DFT results

When the Cuᵢ–S(O) pair in monoclinic hafnium(IV) oxide (charge +2, spin 1/2, on the O site with 3 Hf at a mean 2.08 Å, about C1 symmetry, nucleus: Cu with 3 O at 1.91 to 1.95 Å, 1 S at 2.25 Å and 2 Hf at 2.60 to 2.61 Å, part of the defect and with the most spin) is calculated with r2SCAN on HSE06 geometries (remark: transition-metal guests' couplings missed their lab check; much of the isotropic part may be the PAW potential's error; the orbital term is left out, and may be large), the A_iso(⁶³Cu) is -337 MHz.
We ran r2SCAN on HSE06 geometries on the Cuᵢ–Ga(Al) pair in sapphire (aluminum(III) oxide) (charge +3, spin 1, about C1 symmetry, nucleus: Cu with 6 O at 1.90 to 1.92 Å and 1 Al at 2.28 Å, part of the defect and with the most spin) (remark: transition-metal guests' couplings missed their lab check; much of the isotropic part may be the PAW potential's error; the orbital term is left out, and may be large) and found that its A_iso(⁶³Cu) is -249 MHz.